Computed values

According to r²SCAN+rVV10 shifted to the HSE06 gap, orthorhombic K2GaI3 (Immm, #71) has a direct-transition absorption onset at α = 1 × 10⁴ cm⁻¹ of 3.57 eV, a calculated optical absorption onset relative to Eg of 0.08 eV, a direct-transition absorption onset at α = 10 × 10⁴ cm⁻¹ of 3.58 eV, a direct-transition absorption coefficient α(589 nm) of 0.00 per μm and an ideal solar conversion efficiency of a 0.5 micron thick PV cell without phonon-assisted absorption of 1.0 %.
According to r²SCAN, cubic TiTaNbW (F-43m, #216) has a σ_abs/V for a small spherical nanoparticle in water at λ = 400–700 nm of 14 μm²/μm³ and a σ_abs/V for a small spherical nanoparticle in water at λ = 700–1350 nm of 5.5 μm²/μm³.
At the r²SCAN level, monoclinic Ca4MgAu (C2/c, #15) shows an ε1 at 633 nm of -10 and an optical dielectric constant (imaginary part, 633 nm) of 5.7.
At the r²SCAN level, Ba2CuSbO6 (I4/mmm) shows a principal component of the electric field gradient at the barium site of 1.37 ×10²¹ V/m², a Ba quadrupolar asymmetry parameter ηQ of 0.00, a magnitude of the Ba quadrupole coupling constant of 7.80 MHz, a highest Ba NQR frequency of 3.90 MHz, a principal component of the electric field gradient at the copper site of -17.8 ×10²¹ V/m² and a Cu quadrupolar asymmetry parameter ηQ of 0.00.
According to r²SCAN, Fe5B2 (Cmmm) (remark: metallic, and in good metals electrons carry most of the heat) has a κe at 300 K (Wiedemann–Franz, PBEsol) of 43 W/(m K), a bulk/shear modulus ratio of 1.69, a P-wave velocity VP of 7.12 km/s, a sound velocity vT (shear mode) of 4.10 km/s, a mean acoustic wave velocity of 4.55 km/s, a Debye temperature of 635 K and a minimum lattice contribution to the thermal conductivity of 1.9 W/(m K).
According to r²SCAN shifted to the HSE06 gap, triclinic K8ThMo6O24 (P-1, #2) has a refractive index (589 nm, 31° from c) of 1.87, a n(589 nm) at 56° from the b axis of 1.88 and a refractive index n at 29° from [100] (λ = 589 nm) of 1.89.
According to r²SCAN, VRh4Zn2Ga (P4/mmm) has an ε1 at 633 nm of 15 and an optical dielectric constant (imaginary part, 633 nm) of 31.
At the r²SCAN level, tetragonal VCoGa5 (P4/mmm, #123) shows a Fermi-level DOS projected onto V 3d orbitals (per eV per V atom) of 1.31, a Fermi-level DOS projected onto Co 3d orbitals (per eV per Co atom) of 0.54, a Fermi-level DOS projected onto Ga 4s orbitals (per eV per Ga atom) of 0.027 and a Fermi-level DOS projected onto Ga 4p orbitals (per eV per Ga atom) of 0.17.